Simulation summary

[r2SCAN] single Cl-for-O substitution in amorphous-phase InGaZnO4, O site, originally CN = 3 with r(O–Ga) = 1.83, 1.85 Å and r(O–Zn) = 1.96 Å (remark: a learned potential made the glass; not checked against measurements; one site in one model; in a larger cell the conduction band may take its electrons; the ion has left its site, so it's more like an interstitial near a neutral vacancy): (+1/-1) thermodynamic transition level below the conduction band edge = -0.90 eV